First-principles data

| Compound | Symmetry | System | Method | Remark | Result |
|---|---|---|---|---|---|
| In₄BAs₄Sb | R3m | - | PET-MAD-S 1.6 (machine-learned potential) | - | G_Hill 21.43 GPa; modulus of elasticity (Hill average) 57.04 GPa; stiffness matrix element C11 75.82 GPa; stiffness matrix element C12 45.16 GPa; stiffness matrix element C13 36.67 GPa; stiffness matrix element C33 125.0 GPa |
| MgTi₂C | R3m | - | SevenNet-0 (machine-learned potential) | - | G_Hill 37.27 GPa; modulus of elasticity (Hill average) 97.30 GPa; stiffness matrix element C11 178.3 GPa; stiffness matrix element C12 66.73 GPa; stiffness matrix element C13 48.14 GPa; stiffness matrix element C33 102.0 GPa |
| C₂H₈Cl₂N₄Se₂Zn | P-1 | - | rVV10 | - | G_Hill 6.04 GPa; modulus of elasticity (Hill average) 15.59 GPa; isotropic Poisson ratio (VRH) 0.290 |
| PdNi₃Ge₂ | P4mm | - | PET-OMat-S (machine-learned potential) | - | G_Hill 32.33 GPa; modulus of elasticity (Hill average) 90.94 GPa; stiffness matrix element C11 185.1 GPa; stiffness matrix element C12 159.3 GPa; stiffness matrix element C13 124.9 GPa; stiffness matrix element C33 282.2 GPa |
| RhPt5Ag4 | P4/mmm | - | MACE-MPA-0 (machine-learned potential) | - | G_Hill 52.67 GPa; modulus of elasticity (Hill average) 141.8 GPa; stiffness matrix element C11 286.0 GPa; stiffness matrix element C12 70.12 GPa; stiffness matrix element C13 120.2 GPa; stiffness matrix element C33 192.2 GPa |
| CaPdPO₆ | P312 | - | HSE06 hybrid DFT | - | G_Hill 65.74 GPa; modulus of elasticity (Hill average) 169.2 GPa; stiffness matrix element C11 311.8 GPa; stiffness matrix element C12 135.3 GPa; stiffness matrix element C13 66.24 GPa; stiffness matrix element C33 146.9 GPa |
| SnSi₅ | P2/c | - | DFT (PBEsol) | - | G_Hill 51.96 GPa; modulus of elasticity (Hill average) 128.4 GPa; isotropic Poisson ratio (VRH) 0.236; hardness (Vickers, empirical estimate) 7.846 GPa; polycrystalline longitudinal elastic wave velocity v_l 6.801 km s⁻¹; speed of sound (shear waves, polycrystal) 3.998 km s⁻¹ |
| HfTi2Al2N5 | R-3m | - | PET-OMat-S (machine-learned potential) | - | G_Hill 151.2 GPa; modulus of elasticity (Hill average) 375.3 GPa; stiffness matrix element C11 429.7 GPa; stiffness matrix element C12 133.9 GPa; stiffness matrix element C13 139.1 GPa; stiffness matrix element C33 497.5 GPa |
| Nb3Co8Pt | P3m1 | - | PET-OMat-S (machine-learned potential) | - | G_Hill 89.16 GPa; modulus of elasticity (Hill average) 230.3 GPa; stiffness matrix element C11 321.1 GPa; stiffness matrix element C12 125.7 GPa; stiffness matrix element C13 115.6 GPa; stiffness matrix element C33 304.5 GPa |
| VPd5As | P4/mmm | - | PET-OMat-S (machine-learned potential) | - | G_Hill 50.45 GPa; modulus of elasticity (Hill average) 136.2 GPa; stiffness matrix element C11 184.5 GPa; stiffness matrix element C12 126.3 GPa; stiffness matrix element C13 135.1 GPa; stiffness matrix element C33 204.0 GPa |
| Ga3Al3P4Sb2 | P3m1 | - | DFT (PBEsol) | - | G_Hill 36.62 GPa; modulus of elasticity (Hill average) 93.27 GPa; stiffness matrix element C11 119.6 GPa; stiffness matrix element C12 46.85 GPa; stiffness matrix element C13 35.58 GPa; stiffness matrix element C33 143.4 GPa |
| Ag₃ZrF₇ | R3m | - | PET-MAD-S 1.6 (machine-learned potential) | - | G_Hill 14.68 GPa; modulus of elasticity (Hill average) 40.64 GPa; stiffness matrix element C11 74.82 GPa; stiffness matrix element C12 41.45 GPa; stiffness matrix element C13 52.27 GPa; stiffness matrix element C33 98.18 GPa |
| Co₆PdNi₅ | Immm | - | EAM (force field) | - | G_Hill 65.46 GPa; modulus of elasticity (Hill average) 174.7 GPa; isotropic Poisson ratio (VRH) 0.334; polycrystalline longitudinal elastic wave velocity v_l 5.365 km s⁻¹; speed of sound (shear waves, polycrystal) 2.676 km s⁻¹; elastic-constant Debye temperature T_D 397.1 K |
| ZrTaAl | P6₃/mmc | - | EAM (force field) | - | G_Hill 21.50 GPa; modulus of elasticity (Hill average) 60.61 GPa; stiffness matrix element C11 162.0 GPa; stiffness matrix element C12 108.1 GPa; stiffness matrix element C13 68.52 GPa; stiffness matrix element C33 187.4 GPa |
| TiPd | P4/nmm | - | PET-MAD-S 1.6 (machine-learned potential) | - | G_Hill 50.19 GPa; modulus of elasticity (Hill average) 133.6 GPa; stiffness matrix element C11 162.1 GPa; stiffness matrix element C12 113.8 GPa; stiffness matrix element C13 116.7 GPa; stiffness matrix element C33 169.1 GPa |
| MgGa₂GeN₄ | Pmm2 | at the lattice parameters of MgGa₂SnN₄ | r2SCAN meta-GGA | - | G_Hill 90.22 GPa; modulus of elasticity (Hill average) 215.7 GPa; isotropic Poisson ratio (VRH) 0.195; polycrystalline longitudinal elastic wave velocity v_l 7.053 km s⁻¹; speed of sound (shear waves, polycrystal) 4.340 km s⁻¹ |
| In₂TeSe | P6₃mc | - | rev-vdW-DF2 | - | G_Hill 12.16 GPa; modulus of elasticity (Hill average) 31.02 GPa; stiffness matrix element C11 52.48 GPa; stiffness matrix element C12 16.52 GPa; stiffness matrix element C13 10.91 GPa; stiffness matrix element C33 32.42 GPa |
| SrMg₂Ag | Cmcm | - | PET-OMat-S (machine-learned potential) | - | G_Hill 12.49 GPa; modulus of elasticity (Hill average) 32.78 GPa; isotropic Poisson ratio (VRH) 0.313; polycrystalline longitudinal elastic wave velocity v_l 3.524 km s⁻¹; speed of sound (shear waves, polycrystal) 1.840 km s⁻¹; elastic-constant Debye temperature T_D 203.1 K |
| Co₄PdMn | Cm | - | MACE-MPA-0 (machine-learned potential) | - | G_Hill 76.38 GPa; modulus of elasticity (Hill average) 194.7 GPa; isotropic Poisson ratio (VRH) 0.275; polycrystalline longitudinal elastic wave velocity v_l 5.212 km s⁻¹; speed of sound (shear waves, polycrystal) 2.905 km s⁻¹; elastic-constant Debye temperature T_D 419.0 K |
| Ni₃CdAl₂ | P4/mmm | - | PET-OMat-S (machine-learned potential) | - | G_Hill 58.01 GPa; modulus of elasticity (Hill average) 152.1 GPa; stiffness matrix element C11 174.8 GPa; stiffness matrix element C12 119.5 GPa; stiffness matrix element C13 107.5 GPa; stiffness matrix element C33 187.0 GPa |
| YInHf₂O₇ | Imma | at the lattice parameters of YInIr₂O₇ | r2SCAN meta-GGA | - | G_Hill 101.6 GPa; modulus of elasticity (Hill average) 270.0 GPa; isotropic Poisson ratio (VRH) 0.329; polycrystalline longitudinal elastic wave velocity v_l 6.752 km s⁻¹; speed of sound (shear waves, polycrystal) 3.411 km s⁻¹ |
| BaLaFe₂O₅ | P4/mmm | - | SevenNet-0 (machine-learned potential) | - | G_Hill 39.42 GPa; modulus of elasticity (Hill average) 105.7 GPa; stiffness matrix element C11 175.8 GPa; stiffness matrix element C12 131.0 GPa; stiffness matrix element C13 63.75 GPa; stiffness matrix element C33 149.5 GPa |
| Mg₂Y₂O₅ | P6₃/mmc | - | MACE-MPA-0 (machine-learned potential) | - | G_Hill 50.33 GPa; modulus of elasticity (Hill average) 132.1 GPa; stiffness matrix element C11 212.3 GPa; stiffness matrix element C12 129.2 GPa; stiffness matrix element C13 58.44 GPa; stiffness matrix element C33 167.3 GPa |
| MgZr3N4 | I4/mmm | - | MACE-MPA-0 (machine-learned potential) | - | G_Hill 134.1 GPa; modulus of elasticity (Hill average) 331.4 GPa; stiffness matrix element C11 400.3 GPa; stiffness matrix element C12 120.4 GPa; stiffness matrix element C13 114.4 GPa; stiffness matrix element C33 380.0 GPa |
| YLa₃O₆ | R-3 | - | r2SCAN meta-GGA | - | G_Hill 50.85 GPa; modulus of elasticity (Hill average) 129.9 GPa; stiffness matrix element C11 212.0 GPa; stiffness matrix element C12 94.88 GPa; stiffness matrix element C13 53.15 GPa |
| YZnGa | Imm2 | - | PET-OMAD-S (machine-learned potential) | - | G_Hill 56.11 GPa; modulus of elasticity (Hill average) 134.7 GPa; total energy with respect to the P63/mmc structure -5.71 meV atom⁻¹; isotropic Poisson ratio (VRH) 0.200; polycrystalline longitudinal elastic wave velocity v_l 4.816 km s⁻¹; speed of sound (shear waves, polycrystal) 2.948 km s⁻¹ |
| TiSiC₂ | P6₃mc | - | DFT (PBEsol) | - | G_Hill 71.78 GPa; modulus of elasticity (Hill average) 191.1 GPa; stiffness matrix element C11 342.2 GPa; stiffness matrix element C12 119.2 GPa; stiffness matrix element C13 101.6 GPa |
| Cu₂FeAl | Fm-3m | - | EAM (force field) | not the ground state | G_Hill 46.93 GPa; modulus of elasticity (Hill average) 125.6 GPa; stiffness matrix element C11 160.9 GPa; stiffness matrix element C12 114.2 GPa; stiffness matrix element C44 74.65 GPa; isotropic Poisson ratio (VRH) 0.339 |
| MnPdPtNi | Pmmm | - | PET-OMat-S (machine-learned potential) | - | G_Hill 73.84 GPa; modulus of elasticity (Hill average) 191.1 GPa; isotropic Poisson ratio (VRH) 0.294; polycrystalline longitudinal elastic wave velocity v_l 4.516 km s⁻¹; speed of sound (shear waves, polycrystal) 2.438 km s⁻¹; elastic-constant Debye temperature T_D 337.2 K |
| Cs₂CeBr₆ | P-3m1 | at the lattice parameters of Cs₂CeCl₆ | DFT (PBEsol) | - | G_Hill 11.99 GPa; modulus of elasticity (Hill average) 31.62 GPa; stiffness matrix element C11 46.37 GPa; stiffness matrix element C12 21.28 GPa; stiffness matrix element C13 19.50 GPa |
| Ta₅Ru | C2/m | - | MACE-MPA-0 (machine-learned potential) | - | G_Hill 77.35 GPa; modulus of elasticity (Hill average) 210.6 GPa; isotropic Poisson ratio (VRH) 0.361; polycrystalline longitudinal elastic wave velocity v_l 4.718 km s⁻¹; speed of sound (shear waves, polycrystal) 2.199 km s⁻¹; elastic-constant Debye temperature T_D 284.5 K |
| Rh₂Mg₂Sn | P-3m1 | - | HSE06 hybrid DFT | - | G_Hill 43.25 GPa; modulus of elasticity (Hill average) 114.2 GPa; stiffness matrix element C11 188.2 GPa; stiffness matrix element C12 97.53 GPa; stiffness matrix element C13 59.92 GPa; stiffness matrix element C33 154.8 GPa |